Computed values

| Formula | Space group | Case | Functional | Remark | Mean electron mass [electron masses] |
|---|---|---|---|---|---|
| AlBCu4Ga2S8 | C2 | - | GGA-PBEsol | doubtful: it relaxed to a cell whose proportions differ from the given one's by over 8% | 0.20 |
| Al4As2PSb | I-42m | - | HSE | - | 0.26 |
| MgSnAt4 | C2/m | - | r2SCAN+D3(BJ) | - | 0.28 |
| SSe3Sn2 | Pmn2_1 | - | PBEsol+D3 | doubtful | 0.33 |
| anti-K2NiF4-type As2Ca4O | - | - | r²SCAN | - | 0.30 |
| H2Mg2PRa2Sb | Pm | - | r²SCAN | - | 0.34 |
| HfZrCl4Br4 | P2 | - | r2SCAN+D3(BJ) | doubtful | 3.87 |
| Al4S5Te | Imm2 | - | r²SCAN | - | 0.43 |
| Ag2AuSe4V | P-42m | - | HSE | - | 1.51 |
| Zn5Se3Te2 | R3m | - | r2SCAN+SOC | - | 0.11 |
| N4NbO2TaY2 | Pm | - | rMGGAC | doubtful | 1.17 |
| F6KLiRhTl | F-43m | - | r²SCAN | - | 2.34 |
| La2AlGaO6 | P21/c | - | mBEEF | - | 0.95 |
| BaO3 | Aea2 | - | MN15-L | - | 0.93 |
| CdCl2-type NiO2 | - | two-dimensional crystal, 1-layer | HSE06+D3 | - | 0.85 |
| AsNaO7PSc | P1 | - | HSE | - | 0.67 |
| Ba4AsBr5 | Immm | - | GGA-PBEsol | - | 0.47 |
| CoI3 | C2/m | two-dimensional crystal, thickness of 2 layers | LDA | doubtful | 3.74 |
| CdCl6V2 | C2/m | - | HISS | not the ground state | 0.52 |
| ScSe3Si | R-3 | two-dimensional crystal, 1-layer | HSE06+D3(BJ) | - | 0.49 |
| CaBiSbO4 | Cm | - | r²SCAN | - | 0.65 |
| Rb2TeBr2Cl2I2 | C2/m | - | HSE | doubtful | 0.64 |
| BrCl6CsCuK | I-4m2 | - | TM | - | 0.29 |
| Hg2SeTe2Zn | C2 | - | AM05 | - | 0.30 |
| Br6HgRbSc | P312 | - | optPBE-vdW | - | 0.67 |
| I6PdRb2 | I4/m | - | LAK | - | 0.42 |
| Cs2TeCl4Br2 | I4/mmm | - | r²SCAN | - | 0.59 |
| MoSSe3W | P2_1/m | two-dimensional crystal, thickness of 2 layers | HISS | doubtful | 0.78 |
| BeCl6SbTl | P3 | two-dimensional crystal, thickness of 2 layers | r2SCAN+rVV10 | - | 6.62 |
| Mo3Os2Te8W | P1 | - | mBEEF | - | 0.75 |
| Sr2Ag2ZrSe2S3 | C2/m | - | r²SCAN | - | 0.52 |
| CuAgGeS3 | P1 | - | r²SCAN | - | 0.14 |